First-principles data

compound	symmetry	theory	result
Ag2ReI6	R-3	r²SCAN+rVV10	gain of a non-collinear order over the lowest collinear one 1.4 meV per magnetic atom; gain of a non-collinear order with the crystal held 1.4 meV per magnetic atom; gain of a non-coplanar order over the lowest flat or collinear one 0.0 meV per magnetic atom; gain of the lowest order found, collinear or not, over the try's own 1.4 meV per magnetic atom; angle between the nearest spins that lie on no one line 120 °; net moment per magnetic atom with spins free to turn 0.00 μB
BaCr2F7	Imma	PBE	theoretical band gap 0.00 eV
TlOH	P21	rev-vdW-DF2	step in the vacuum level across a free layer 0.00 eV
hexagonal K2Au7Zn3	P-6m2, #187	r2SCAN	volume 20.7 Å³ per atom
rhombohedral NaZn2InS4	R-3m, #166	r2SCAN	electronic permittivity by r2SCAN 5.37
tetragonal Ta2Se	P4/nmm, #129	r²SCAN+rVV10	magnetic moment 0.00 μB per atom
trigonal Li2BaW2O8	P321, #150	HSE06	theoretical band gap 6.68 eV
LiYb2In3	P-6m2	r2SCAN	theoretical band gap 0.00 eV